Calculated properties

| formula | symmetry | system | method | remark | result |
|---|---|---|---|---|---|
| Hf3Cu2Al7 | R-3m | - | MACE-MPA-0 (machine-learned potential) | - | volume 16.3 Å3/atom |
| Ag5 Ba1 Zn2 | Immm | (010) slab, film thickness 11.4 Å | BLYP | doubtful: it includes the strain energy of another functional's geometry | specific surface energy 0.62 J m-2 |
| Ag1 Bi1 Sb2 Te4 | I4/mmm | - | r²SCAN+D3(BJ)-ATM | - | volume 30.0 Å3/atom |
| Ge11 Si1 | R3 | neutral Si self-interstitial, in the silicon-rich limit, using a cell of 48 atoms | GAM | doubtful: it includes the strain energy of another functional's geometry | E_form 3.65 eV |
| H1 Se2 Ta1 | R3m | nanosheet, 2 monolayers | r²SCAN+D3(BJ) | - | E_vac − E_CBM 3.75 eV |
| In1 La2 O6 Sc1 | P2₁/c | (010) slab, film thickness 8.5 Å | GGA-PBEsol | - | ionization potential (IP) 5.66 eV |
| ICl | Cm | neutral I-on-Cl antisite (1-fold site), 32-atom cell, I-rich | MACE-MPA-0+D3(BJ) (machine-learned potential) | - | E_form -0.75 eV |
| In2SnS | I-42d | (110) surface, 4.4 Å film | HSE03+SOC | - | ionization potential (IP) 4.95 eV |
| La2 O6 Pd1 Sc1 | C2/m | - | r²SCAN+rVV10 | doubtful: the average over energy may be far from the value at the Fermi level itself, and can even change the other way | N(E) within ~0.4 eV of EF 0.248 states/eV per atom |
| Cs2 S2 Se1 | Cmc2₁ | - | MACE-MPA-0 (machine-learned potential) | - | volume 37.4 Å3/atom |
| Sr3CaFe4O12 | Amm2 | - | HSE06 | - | N(E) within ~0.4 eV of EF 0.071 states/eV per atom; spin polarization near EF 99.62 %; maximum atom-resolved spin moment 3.608 μB |
| Cd5 S6 Zn1 | R3 | neutral vacant Cd site (site 3 of 3), 24-atom supercell, referenced to the pure elements | GAM | doubtful: it includes the strain energy of another functional's geometry | E_form 3.94 eV |
| Ti4NO | I41md | (100) surface, 10.4 Å film | HSE06 | - | WF 3.57 eV |
| Hg1 Mg2 Se4 Zn1 | I4̄2m | (100) slab, film thickness 5.9 Å | GGA-PBEsol | - | E_vac − E_CBM 4.78 eV |
| Al3 Cu8 Ni1 | C2 | Au substitutional on Cu (site 5 of 5), 1/32 substitution | GGA-PBEsol | - | N(E) within ~0.4 eV of EF 0.354 states/eV per atom |
| Cd3 S2 Te3 Zn2 | R3m | (112̄0) slab, film thickness 6.4 Å | PET-MAD-S 1.6+D3(BJ) (machine-learned potential) | - | specific surface energy 0.39 J m-2 |